{"formula": "Os", "sg": "P63/mmc", "case": "free-standing 1.51 nm thick (0001) film, 7 atomic layers, 300 K, current along [11-20]", "xc": "PBEsol on rescaled r2SCAN geometries", "remark": "not checked against measurements", "ballistic conductance per width (Fermi level shifted by -0.2 eV) [G₀/nm]": 25.4, "ballistic conductance per width (Fermi level shifted by -0.1 eV) [G₀/nm]": 25.6, "ballistic conductance per width (Fermi level shifted by +0.1 eV) [G₀/nm]": 27.7, "ballistic conductance per width (Fermi level shifted by +0.2 eV) [G₀/nm]": 27.6}
{"formula": "Au", "sg": "Fm-3m", "case": "substrate-free layer, 2.38 nm thick, parallel to the (111) plane, 10-layer slab at 300 K, current in the [10-1] direction", "xc": "RPBE on rescaled r2SCAN geometries", "remark": "not checked against measurements", "ballistic conductance per width (Fermi level shifted by -0.2 eV) [G₀/nm]": 26.4, "ballistic conductance per width (Fermi level shifted by -0.1 eV) [G₀/nm]": 26.7, "ballistic conductance per width (Fermi level shifted by +0.1 eV) [G₀/nm]": 27.6, "ballistic conductance per width (Fermi level shifted by +0.2 eV) [G₀/nm]": 27.9}
{"formula": "W", "sg": "Im-3m", "case": "substrate-free layer, 2.92 nm thick, parallel to the (110) plane, 13-layer slab at 300 K, current in the [1-1-1] direction", "xc": "RPBE on rescaled r2SCAN geometries", "remark": "not checked against measurements", "ballistic conductance per width [G₀/nm]": 35.6, "ballistic conductance per cross-sectional area [×10¹⁵ S/m²]": 0.937, "ratio to the bulk's ballistic conductance per area": 1.09, "ratio to the bulk's conductivity (at the same constant relaxation time)": 0.923}
{"formula": "Co1 Si2", "sg": "Fm-3m", "case": "substrate-free layer, 0.71 nm thick, parallel to the (100) plane, 5 atomic layers thick, Si-terminated top and bottom, top side covered with 7.1 ordered H adatoms per nm², current in the [001] direction at 300 K", "xc": "r²SCAN", "remark": "not checked against measurements", "ballistic conductance per width [G₀/nm]": 6.59, "ballistic conductance per cross-sectional area [×10¹⁵ S/m²]": 0.721, "ratio to the bulk's ballistic conductance per area": 0.910, "ratio to the bulk's conductivity (at the same constant relaxation time)": 0.714, "ratio to the clean film's ballistic conductance (along the same crystal direction)": 0.820}
{"formula": "Al3 Sc1", "sg": "Pm-3m", "case": "substrate-free layer, 1.18 nm thick, parallel to the (111) plane, slab of 5 atomic layers, ordered Cl adlayer (3.5 atoms/nm²) on the top surface, 300 K, transport along [10-1]", "xc": "RPBE on rescaled r2SCAN geometries", "remark": "not checked against measurements", "ballistic conductance per width (Fermi level shifted by -0.2 eV) [G₀/nm]": 5.32, "ballistic conductance per width (Fermi level shifted by -0.1 eV) [G₀/nm]": 4.43, "ballistic conductance per width (Fermi level shifted by +0.1 eV) [G₀/nm]": 4.03, "ballistic conductance per width (Fermi level shifted by +0.2 eV) [G₀/nm]": 4.05}
{"formula": "CoAl", "sg": "Pm-3m", "case": "free-standing 0.4 nm thick (110) film, 2 atomic layers, 300 K, current along [001]", "xc": "RPBE on rescaled PBEsol geometries", "remark": "not checked against measurements; functionals differ widely on its moments", "ballistic conductance per width (Fermi level shifted by -0.2 eV) [G₀/nm]": 8.39, "ballistic conductance per width (Fermi level shifted by -0.1 eV) [G₀/nm]": 7.93, "ballistic conductance per width (Fermi level shifted by +0.1 eV) [G₀/nm]": 8.03, "ballistic conductance per width (Fermi level shifted by +0.2 eV) [G₀/nm]": 8.28}
{"formula": "Mo1 Si2", "sg": "I4/mmm", "case": "substrate-free layer, 0.59 nm thick, parallel to the (101) plane, atomic layers: 6, termination: Si on Mo (both surfaces), as-cut outer layer spacing: 0.99 Å, adsorbate: F (ordered, top surface), coverage: 7.4 atoms/nm², temperature: 300 K, current direction: [1-1-1]", "xc": "PBEsol on rescaled r2SCAN geometries", "remark": "not checked against measurements", "ballistic conductance per width [G₀/nm]": 2.79, "ballistic conductance per cross-sectional area [×10¹⁵ S/m²]": 0.365, "ratio to the bulk's ballistic conductance per area": 2.35, "ratio to the bulk's conductivity (at the same constant relaxation time)": 1.31, "ratio to the clean film's ballistic conductance (along the same crystal direction)": 0.616}
{"formula": "NbAs", "sg": "I41md", "case": "free-standing 0.59 nm thick (001) film, 4 atomic layers, unlike faces with the top one Nb-terminated, with 8.3 F atoms/nm² adsorbed in an ordered layer on the top face, 300 K, current along the less conductive in-plane <100> axis", "xc": "PBEsol + non-self-consistent spin-orbit coupling on rescaled r2SCAN geometries", "remark": "not checked against measurements; functionals differ widely on its moments", "ballistic conductance per width [G₀/nm]": 1.91, "ballistic conductance per cross-sectional area [×10¹⁵ S/m²]": 0.253, "ratio to the bulk's ballistic conductance per area": 5.45, "ratio to the bulk's conductivity (at the same constant relaxation time)": 2.27}
{"formula": "Si2 V1", "sg": "P6_222", "case": "substrate-free layer, 0.63 nm thick, parallel to the (0001) plane, 3-layer slab at 300 K, current in the [11-20] direction", "xc": "PBEsol on rescaled r2SCAN geometries", "remark": "not checked against measurements", "ballistic conductance per width [G₀/nm]": 3.10, "ballistic conductance per cross-sectional area [×10¹⁵ S/m²]": 0.381, "ratio to the bulk's ballistic conductance per area": 0.885, "ratio to the bulk's conductivity (at the same constant relaxation time)": 1.16, "share of the ballistic conductance in the majority spin channel [%]": 43}
{"formula": "Si2 W1", "sg": "I4/mmm", "case": "substrate-free layer, 0.68 nm thick, parallel to the (110) plane, slab of 3 atomic layers, ordered F adlayer (5.6 atoms/nm²) on the top surface, 300 K, transport along [1-1-1]", "xc": "r²SCAN", "remark": "not checked against measurements; magnetic here, unlike the bulk, perhaps spuriously", "ballistic conductance per width (Fermi level shifted by -0.2 eV) [G₀/nm]": 4.62, "ballistic conductance per width (Fermi level shifted by -0.1 eV) [G₀/nm]": 4.05, "ballistic conductance per width (Fermi level shifted by +0.1 eV) [G₀/nm]": 4.13, "ballistic conductance per width (Fermi level shifted by +0.2 eV) [G₀/nm]": 3.98}
{"formula": "Co", "sg": "Fm-3m", "case": "substrate-free layer, 1.8 nm thick, parallel to the (111) plane, 9-layer slab at 300 K, current in the [1-21] direction", "xc": "r2SCAN on rescaled PBEsol geometries", "remark": "not checked against measurements; a lower magnetic state may have been missed", "ballistic conductance per width (Fermi level shifted by -0.2 eV) [G₀/nm]": 25.6, "ballistic conductance per width (Fermi level shifted by -0.1 eV) [G₀/nm]": 25.5, "ballistic conductance per width (Fermi level shifted by +0.1 eV) [G₀/nm]": 25.5, "ballistic conductance per width (Fermi level shifted by +0.2 eV) [G₀/nm]": 26.4}
{"formula": "Ni1 Si1", "sg": "Pnma", "case": "substrate-free layer, 0.84 nm thick, parallel to the (001) plane, atomic layers: 12, termination: Si on Ni (both surfaces), as-cut outer layer spacing: 0.59 Å, adsorbate: F (ordered, top surface), coverage: 5.9 atoms/nm², temperature: 300 K, current direction: [100]", "xc": "r²SCAN", "remark": "not checked against measurements", "ballistic conductance per width [G₀/nm]": 4.43, "ballistic conductance per cross-sectional area [×10¹⁵ S/m²]": 0.410, "ratio to the bulk's ballistic conductance per area": 0.634, "ratio to the bulk's conductivity (at the same constant relaxation time)": 0.304}
{"formula": "Ir1 Si1", "sg": "Pnma", "case": "substrate-free layer, 0.42 nm thick, parallel to the (101) plane, 6-atomic-layer slab, both surfaces Ir-terminated, unrelaxed spacing of 0.21 Å to the subsurface Si layer, T = 300 K, transport along [010]", "xc": "r²SCAN", "remark": "not checked against measurements; partly reconstructed from the ideal cut", "ballistic conductance per width (Fermi level shifted by -0.2 eV) [G₀/nm]": 3.50, "ballistic conductance per width (Fermi level shifted by -0.1 eV) [G₀/nm]": 3.46, "ballistic conductance per width (Fermi level shifted by +0.1 eV) [G₀/nm]": 2.81, "ballistic conductance per width (Fermi level shifted by +0.2 eV) [G₀/nm]": 2.87}
{"formula": "Ta", "sg": "Im-3m", "case": "substrate-free layer, 2.98 nm thick, parallel to the (100) plane, 18-layer slab at 300 K, current in the [011] direction", "xc": "RPBE on rescaled r2SCAN geometries", "remark": "not checked against measurements", "ballistic conductance per width (Fermi level shifted by -0.2 eV) [G₀/nm]": 57.7, "ballistic conductance per width (Fermi level shifted by -0.1 eV) [G₀/nm]": 53.7, "ballistic conductance per width (Fermi level shifted by +0.1 eV) [G₀/nm]": 45.0, "ballistic conductance per width (Fermi level shifted by +0.2 eV) [G₀/nm]": 41.7}
{"formula": "IrAl", "sg": "Pm-3m", "case": "free-standing 1.05 nm thick (100) film, 7 atomic layers, both faces Al-terminated, 300 K, current along [011]", "xc": "PBEsol + non-self-consistent spin-orbit coupling on rescaled r2SCAN geometries", "remark": "not checked against measurements; run without spin, though it may be magnetic", "ballistic conductance per width (Fermi level shifted by -0.2 eV) [G₀/nm]": 5.41, "ballistic conductance per width (Fermi level shifted by -0.1 eV) [G₀/nm]": 6.77, "ballistic conductance per width (Fermi level shifted by +0.1 eV) [G₀/nm]": 8.08, "ballistic conductance per width (Fermi level shifted by +0.2 eV) [G₀/nm]": 8.12}
{"formula": "RuAl", "sg": "Pm-3m", "case": "free-standing 2.32 nm thick (110) film, 11 atomic layers, 300 K, current along [1-10]", "xc": "PBEsol on rescaled r2SCAN geometries", "remark": "not checked against measurements; functionals differ widely on its moments", "ballistic conductance per width [G₀/nm]": 27.9, "ballistic conductance per cross-sectional area [×10¹⁵ S/m²]": 0.935, "ratio to the bulk's ballistic conductance per area": 0.683, "ratio to the bulk's conductivity (at the same constant relaxation time)": 0.563}
{"formula": "Rh", "sg": "Fm-3m", "case": "substrate-free layer, 1.1 nm thick, parallel to the (111) plane, slab of 5 atomic layers, ordered Cl adlayer (8 atoms/nm²) on the top surface, 300 K, transport along [1-21]", "xc": "RPBE on rescaled r2SCAN geometries", "remark": "not checked against measurements; the adsorbed atoms are so close that they probably repel and overlap", "ballistic conductance per width [G₀/nm]": 21.7, "ballistic conductance per cross-sectional area [×10¹⁵ S/m²]": 1.51, "ratio to the bulk's ballistic conductance per area": 0.669, "ratio to the bulk's conductivity (at the same constant relaxation time)": 0.474}
{"formula": "Mo", "sg": "Im-3m", "case": "substrate-free layer, 1.1 nm thick, parallel to the (100) plane, slab of 7 atomic layers, ordered H adlayer (10.1 atoms/nm²) on the top surface, 300 K, transport along [011]", "xc": "r²SCAN", "remark": "not checked against measurements", "ballistic conductance per width [G₀/nm]": 12.2, "ballistic conductance per cross-sectional area [×10¹⁵ S/m²]": 0.856, "ratio to the bulk's ballistic conductance per area": 0.744, "ratio to the bulk's conductivity (at the same constant relaxation time)": 0.362}
{"formula": "Ir", "sg": "Fm-3m", "case": "free-standing 0.77 nm thick (100) film, 4 atomic layers, 300 K, current along [011]", "xc": "RPBE on rescaled r2SCAN geometries", "remark": "not checked against measurements", "ballistic conductance per width (Fermi level shifted by -0.2 eV) [G₀/nm]": 19.8, "ballistic conductance per width (Fermi level shifted by -0.1 eV) [G₀/nm]": 22.0, "ballistic conductance per width (Fermi level shifted by +0.1 eV) [G₀/nm]": 20.4, "ballistic conductance per width (Fermi level shifted by +0.2 eV) [G₀/nm]": 17.2}
{"formula": "Mo1 P1", "sg": "P-6m2", "case": "substrate-free layer, 0.8 nm thick, parallel to the (0001) plane, 5 atomic layers thick, Mo-terminated top and bottom, top side covered with 5.5 ordered O adatoms per nm², current in the [1-100] direction at 300 K", "xc": "PBEsol on rescaled r2SCAN geometries", "remark": "not checked against measurements", "ballistic conductance per width [G₀/nm]": 6.79, "ballistic conductance per cross-sectional area [×10¹⁵ S/m²]": 0.667, "ratio to the bulk's ballistic conductance per area": 1.08, "ratio to the bulk's conductivity (at the same constant relaxation time)": 0.489}
{"formula": "CuAl2", "sg": "I4/mcm", "case": "free-standing 1.84 nm thick (110) film, 17 atomic layers, both faces Al-terminated and cut 1.35 Å above the next Al layer, with 4.9 N atoms/nm² adsorbed in an ordered layer on the top face, 300 K, current along [1-1-1]", "xc": "PBEsol on rescaled r2SCAN geometries", "remark": "not checked against measurements", "ballistic conductance per width (Fermi level shifted by -0.2 eV) [G₀/nm]": 13.9, "ballistic conductance per width (Fermi level shifted by -0.1 eV) [G₀/nm]": 13.6, "ballistic conductance per width (Fermi level shifted by +0.1 eV) [G₀/nm]": 13.5, "ballistic conductance per width (Fermi level shifted by +0.2 eV) [G₀/nm]": 13.0}
{"formula": "Mo3 Si1", "sg": "Pm-3n", "case": "substrate-free layer, 0.46 nm thick, parallel to the (111) plane, 7 atomic layers thick, Si-terminated top and bottom, current in the [10-1] direction at 300 K", "xc": "PBEsol on rescaled r2SCAN geometries", "remark": "not checked against measurements", "ballistic conductance per width (Fermi level shifted by -0.2 eV) [G₀/nm]": 1.31, "ballistic conductance per width (Fermi level shifted by -0.1 eV) [G₀/nm]": 2.00, "ballistic conductance per width (Fermi level shifted by +0.1 eV) [G₀/nm]": 2.50, "ballistic conductance per width (Fermi level shifted by +0.2 eV) [G₀/nm]": 1.74}
{"formula": "Nb", "sg": "Im-3m", "case": "free-standing 2.35 nm thick (110) film, 10 atomic layers, 300 K, current along [1-1-1]", "xc": "PBEsol + non-self-consistent spin-orbit coupling on rescaled r2SCAN geometries", "remark": "not checked against measurements", "ballistic conductance per width (Fermi level shifted by -0.2 eV) [G₀/nm]": 47.8, "ballistic conductance per width (Fermi level shifted by -0.1 eV) [G₀/nm]": 45.8, "ballistic conductance per width (Fermi level shifted by +0.1 eV) [G₀/nm]": 41.8, "ballistic conductance per width (Fermi level shifted by +0.2 eV) [G₀/nm]": 39.1}
{"formula": "N1 Ta1", "sg": "P-6m2", "case": "substrate-free layer, 0.76 nm thick, parallel to the (10-10) plane, 6-atomic-layer slab, asymmetrically terminated, topmost layer Ta, 300 K, J ∥ [0001]", "xc": "PBEsol + non-self-consistent spin-orbit coupling on rescaled r2SCAN geometries", "remark": "not checked against measurements", "ballistic conductance per width (Fermi level shifted by -0.2 eV) [G₀/nm]": 3.85, "ballistic conductance per width (Fermi level shifted by -0.1 eV) [G₀/nm]": 3.74, "ballistic conductance per width (Fermi level shifted by +0.1 eV) [G₀/nm]": 4.78, "ballistic conductance per width (Fermi level shifted by +0.2 eV) [G₀/nm]": 4.75}